DFT results

formula  symmetry  system  theory  remark  intrinsic resistivity at 300 K [μΩ cm]  experiment
Mo  Im-3m  sheared by +3% between the [110] and [001] axes  r²SCAN  -  5.4  unstrained Mo (Im-3m): resistivity 5.17 μΩ cm (273 K)
B11 TiAu  P4/nmm  -  PBEsol  -  15.5  -
ordered Ta0.5Nb0.5  Pm-3m  -  r²SCAN  -  16.4  Ta0.5Nb0.5 (alloy, Im-3m): resistivity 16.66 μΩ cm (300 K, drawn wire)
Nb2ZrC3  P-3m1  -  PBEsol  -  22.4  -
AuAg2Sn  P-3m1  -  PBEsol  -  8.5  -
AuCu3-type YPt3  -  ε_biax = -1% in the (001) plane  PBEsol  -  13.9  -
ordered Ta0.5Nb0.5C  P-4m2  -  PBEsol  -  20.6  -
CsCl-type TaMo  -  m/n superlattice, m = 1, n = 1  PBEsol  doubtful  4.1  -
CrB-type NbB  Cmcm  -  PBEsol  -  9.0  resistivity 64.5 μΩ cm (CrB type, 298 K)
Ni2Ga3  P-3m1  -  PBEsol  -  7.1  -
PtNiAl3  P3m1  -  r²SCAN  -  5.7  -
hcp Mg  P63/mmc  -3% biaxial strain in the (0001) plane  PBEsol  -  3.6  unstrained Mg (hcp, P63/mmc): resistivity 4.45 μΩ cm (polycrystal, 293 K)